First-principles data

| compound | space group | system | method | result |
|---|---|---|---|---|
| WMo3S7Te | No. 156 | (0001) plane strained biaxially by +2% | GFN1-xTB (tight binding) | cell volume per atom 18.3 A^3/atom |
| Ge9Si | No. 119 | +3.6% [001]/[100] shear strain | Tersoff (force field) | strain energy per atom 6.069 meV/atom; τ_shear 2.411 GPa |